Simulation summary

[r2SCAN] lithium-doped ZnO with a dopant concentration of 10^20.7 cm⁻³, annealed at 400 °C after growth at 400 °C, an anion share of 1 and a hydrogen partial pressure of 10^0 bar (remark: hydrogen from H2 or its compound with the anion, whichever gives it the lower chemical potential): Fermi level at 300 K = 0.00989 eV, log10 of the solubility per cm³ = 19.80, supersaturation = 0.210 eV